First-principles data

According to r2SCAN, of the electrons alone, at long wavelengths, PbBi2Po2Te2 in R-3m has a linear birefringence of 0.754 and a refractive index n of 5.749. At the r2SCAN, of the electrons alone, at long wavelengths level, Na2PoTe in Cmcm shows a linear birefringence of 0.965 and a refractive index n of 2.620. According to r2SCAN, of the electrons alone, AlNbC4N8 in #13 has a linear birefringence of 0.595 and a refractive index n of 2.150. According to r2SCAN, of the electrons alone, at long wavelengths, RbAu3Te2 in P-3m1 has a linear birefringence of 0.155 and a refractive index n of 2.655. According to r2SCAN, of the electrons alone, at long wavelengths, defect chalcopyrite Ga2ZnSe4 has a linear birefringence of 0.028 and a refractive index n of 2.613. According to r2SCAN, of the electrons alone, at long wavelengths, MgBe2Cl6 in C2/m has a linear birefringence of 0.039 and a refractive index n of 1.706. At the r2SCAN, of the electrons alone, at long wavelengths level, PbSnS2 in Pmc21 shows a linear birefringence of 0.256 and a refractive index n of 3.451. At the r2SCAN, of the electrons alone, at long wavelengths level, Rb3TlCl4 in P4/mmm shows a linear birefringence of 0.020 and a refractive index n of 1.755. At the r2SCAN, of the electrons alone, at long wavelengths level, K2Te2 in P-62m shows a linear birefringence of 0.824 and a refractive index n of 2.089. At the r2SCAN, of the electrons alone, at long wavelengths level, double perovskite InNaCs2F6 shows a linear birefringence of 0.000 and a refractive index n of 1.514. According to r2SCAN, of the electrons alone, at long wavelengths, monoclinic ZrNa2Cl6 has a linear birefringence of 0.008 and a refractive index n of 1.739. At the r2SCAN, of the electrons alone, at long wavelengths level, WZr2O6F2 in #35 shows a linear birefringence of 0.445 and a refractive index n of 2.059.